{"compound": "Ni2Nb", "space_group": "Immm, No. 71", "method": "revTPSS", "density [g/cm³]": 9.20, "states at Fermi level [per eV per atom]": 0.72}
{"compound": "Sc7ZrV7O32C", "space_group": "Cm, No. 8", "method": "HSE06", "density [g/cm³]": 3.84}
{"compound": "BaCu3Ni4(P2O7)4", "space_group": "P2", "method": "r2SCAN+U", "density [g/cm³]": 4.30}
{"compound": "GaV3C", "space_group": "Cmcm, No. 63", "method": "r2SCAN", "density [g/cm³]": 6.49, "energy above competing phases [meV/atom]": 15, "cohesive energy [eV/atom]": 5.38, "states at Fermi level [per eV per atom]": 0.54}